Si hopping along Si⁰-Si³⁺-O at a Si(110)/SiO2 interface, model G (entry 7: Si-Si 2.42 Å, Si-O-Si 128°) at -2.8% strain by r2SCAN (VASP, relaxed, force limit: 0.07, test path: True) -> E_mig 1.40 eV
Si⁰ → Si²⁺ → O hop of Sb in Si(110)/SiO2 interface model C (entry 46, d_Si-Si = 2.36 Å, θ_Si-O-Si = 141°) by PET-MAD (a learned potential) -> E_mig 0.33 eV
Si⁰ → Si²⁺ → O hop of Se in Si(110)/SiO2 interface model C (entry 10, d_Si-Si = 2.40 Å, θ_Si-O-Si = 135°) by r2SCAN (VASP, on a learned potential's structure) -> E_mig 1.76 eV
elementary sodium jump along O–Si⁴⁺–O in the amorphous SiO2 network (model A, around site 40, intertetrahedral Si–O–Si angles 128° and 128°) by HSE06 (CP2K, on relaxed structures, mesh: 1) -> E_mig 0.76 eV
a-SiO2 model C O diffusion step at site 60 (path O-Si⁴⁺-O, Si-O-Si 131°/129°) by HSE06 (CP2K, on a learned potential's structure, auxiliary basis: admm-tz2p) -> E_mig 2.84 eV
C hopping along O-Si⁴⁺-O in amorphous SiO2, model A (around 100: Si-O-Si 144° and 140°) at +0.2% strain by HSE06 (VASP, on relaxed structures, arrangements: 3, force limit: 0.015, test path: True) -> E_mig 2.13 eV
Si²⁺–O–Si⁴⁺ diffusion path of B across bridge #21 (150° angle at O) at the model B Si(001)–SiO2 interface for the q = +1 charge state by PET-MAD (a learned potential) -> E_mig 1.10 eV
Bi migrating along the Si⁰–Si³⁺–O path at the Si(001)/SiO2 interface (model A, entry 1, Si–Si distance 2.39 Å, Si–O–Si angle 118°) under -0.5% strain by r2SCAN (VASP, relaxed, arrangements: 3, test path: True) -> E_mig 0.46 eV
Li hopping along O-Si⁴⁺-O at a Si(001)/SiO2 interface, model A (around 30: Si-O-Si 161° and 154°) with charge +1 by r2SCAN (VASP, relaxed, mesh: 1, repeats: 2x2x1) -> E_mig 0.94 eV
P hopping along Si¹⁺-Si¹⁺-O at a Si(110)/SiO2 interface, model C (entry 42: Si-Si 2.33 Å, Si-O-Si 140°) by HSE06 (CP2K, on relaxed structures, arrangements: 3) -> E_mig 3.27 eV
S hopping along Si¹⁺-O-Si³⁺ at a Si(110)/SiO2 interface, model A (across 14: Si-O-Si 143°) by HSE06 -> E_mig 1.04 eV
As hopping along Si²⁺-O-Si⁴⁺ at a Si(111)/SiO2 interface, model A (across 5: Si-O-Si 130°) at +0.5% strain by r2SCAN (CP2K, relaxed, arrangements: 3, force limit: 0.03, spin orbit: False, test path: True) -> E_mig 0.95 eV
F hopping along O-Si⁴⁺-O in amorphous SiO2, model D (around 25: Si-O-Si 117° and 124°) with charge -1 by HSE06 -> E_mig 1.58 eV
single nitrogen atom diffusing along the Si⁰–Si⁺¹–O route at the model B interface of (111) silicon with SiO2 (entry 33, with a 2.39 Å Si–Si bond and a 136° Si–O–Si angle) by HSE06 -> E_mig 4.48 eV
H migration along the Si⁰–Si²⁺–O path at the Si(001)/SiO2 interface (model A, entry 20, Si–Si distance 2.36 Å, Si–O–Si angle 139°) by PET-MAD (a learned potential) -> E_mig 1.62 eV
H diffusing in amorphous SiO2 by the P-Si(IV)-O pathway with one O replaced by P (model E, around site no. 31, θ(Si-O-Si) = 120° and 120°) by r2SCAN (VASP, relaxed, cutoff ev: 600, force limit: 0.015) -> E_mig 2.49 eV
Ge migration along the CH2–Si⁴⁺–CH2 path (each CH2 replacing O) at the Si(110)/SiO2 interface (model D, around site 6, Si–O–Si angles of 127° and 123°) by HSE06 (VASP, on relaxed structures, force limit: 0.02, mesh: 1, spin orbit: False) -> E_mig 0.36 eV
Ge hopping along Al(for Si⁰)-Si³⁺-O at a Si(110)/SiO2 interface, model E (entry 54: Si-Si 2.30 Å, Si-O-Si 146°) by HSE06 -> E_mig 3.81 eV
Ge migration along Si¹⁺–O–C (C substituting for Si²⁺) at the Si(110)/SiO2 interface (model A, crossing 10, Si–O–Si angle 139°) under +4.2% strain by HSE06 (CP2K, on relaxed structures) -> E_mig 1.63 eV
Si migration along the Si¹⁺–Ge–O path with Ge substituting for Si¹⁺ at the Si(111)/SiO2 interface (model A, entry 16, Si–Si = 2.30 Å, ∠Si–O–Si = 135°) by HSE06 (VASP, on relaxed structures, arrangements: 3, test path: True) -> E_mig 2.41 eV
elementary diffusion step of P across the O–Ge–O unit, with Si(IV) replaced by Ge, at the SiO2-on-Si(001) boundary (structural model A, around site 28, 148° and 148° Si–O–Si bridges) by HSE06 (VASP, on relaxed structures, arrangements: 3, test path: True) -> E_mig 1.61 eV
Si⁴⁺–N–Si⁴⁺ diffusion path of selenium (nitrogen in place of oxygen) across site 1 (Si–O–Si bond angle 114°) in a-SiO2 structure B at an applied strain of -2.1% by HSE06 (VASP, on relaxed structures, arrangements: 3, spin orbit: False, test path: True) -> E_mig 0.62 eV
silicon atom moving along the Al–Si³⁺–O linkage, with aluminum in place of Si⁰, at the interface between Si(110) and SiO2 (entry 2 of model E, Si–Si length of 2.30 Å and Si–O–Si angle of 121°) by r2SCAN (VASP, on a learned potential's structure, mesh: 2) -> E_mig 0.28 eV
Ga hopping along Si⁰-Si³⁺-O at a Si(110)/SiO2 interface, model A (entry 34: Si-Si 2.42 Å, Si-O-Si 143°) by HSE06 (CP2K, on relaxed structures, force limit: 0.06, spin orbit: False, test path: True) -> E_mig 1.67 eV